First-principles data

* H interstitial in low-density amorphous InGaZnO4 (5.24 g/cm³), sample mean: HSE06 + transition-state theory with r²SCAN prefactors (remark: a learned potential made the glass; the activation energy is too high, to judge by measurements) log10 diffusion coefficient (cm²/s) of the defect with charge +1 at T = 100 °C -18.3, log10 diffusion coefficient (cm²/s) of the defect with charge +1 at T = 200 °C -14.9, log10 diffusion coefficient (cm²/s) of the defect with charge +1 at T = 300 °C -12.7, log10 diffusion coefficient (cm²/s) of the defect with charge +1 at T = 400 °C -11.1
* oxygen vacancy in amorphous indium–gallium–zinc oxide (In:Ga:Zn atomic ratio 1:2:1), simulation cell of 171 atoms, sample ID 6: HSE06 + transition-state theory with r²SCAN prefactors (remark: a learned potential made the glass; not checked against measurements) log10 diffusion coefficient (cm²/s) of the defect with charge +2 at T = 100 °C -19.2, log10 diffusion coefficient (cm²/s) of the defect with charge +2 at T = 200 °C -15.4, log10 diffusion coefficient (cm²/s) of the defect with charge +2 at T = 300 °C -13.0, log10 diffusion coefficient (cm²/s) of the defect with charge +2 at T = 400 °C -11.3